At the PBE+D3(BJ) level, AgAlO2 (P4/mmm) shows an energy of formation of -1.35 eV/atom.